DFT results

| compound | case | theory | remark | result |
|---|---|---|---|---|
| amorphous SiO2 with 4.1 OH per nm² | C atom (in a molecule with no bond to the surface; bonded to 3 H and O) of intact adsorbed MeOH, coverage 0.69 per nm² | HSE06 ΔSCF on r²SCAN+rVV10 geometries | its lab check passed, but had no case like this; one small patch, and a learned potential made the glass; the surface is metastable, as it has a lower form | C 1s core ionization energy (relative to the vacuum level of the surface with no adsorbate, calibrated using one experimental peak) 292.22 eV |
| (0001) face of ruthenium with 25% of its hcp hollows filled by oxygen in a 2×2 superstructure | C atom (in C6H5S; bonded to H and 2 C, and to Ru of the surface; C-C 1.44 to 1.45 Å, C-surface Ru 2.20 Å; one of 3 alike) of reacted PhSH (split into C6H5S (on O and Ru) and H (on Ru)), surface concentration Γ = 0.99 nm⁻² | RPBE ΔSCF on r²SCAN+rVV10 geometries | its lab check passed, but had no case like this; other products may be lower | binding energy Eb of the carbon 1s level with respect to the Fermi energy after calibration to one experimental line 283.93 eV |
| bare Mo(110) | C atom (bonded to 2 C and F, and to 2 Mo of the surface) of intact adsorbed hexafluorobutadiene, coverage 0.89 per nm² | PBEsol ΔSCF on r²SCAN+rVV10 geometries | its lab check passed, but had no case like this; at best metastable, as a reacted form is lower | binding energy Eb of the carbon 1s level with respect to the Fermi energy after calibration to one experimental line 286.01 eV |
| clean (001) face of HfO₂ in the monoclinic phase | C atom (in C2H3O; bonded to 3 H and C) of reacted acetic acid (split into C2H3O (on Hf and O) and OH (on Hf)), surface concentration Γ = 0.95 nm⁻² | r²SCAN ΔSCF on r²SCAN+rVV10 geometries | its lab check passed, but had no case like this; the surface is metastable, as it has a lower form; other products may be lower | C 1s core ionization energy (relative to the vacuum level of the surface with no adsorbate, calibrated using one experimental peak) 291.14 eV |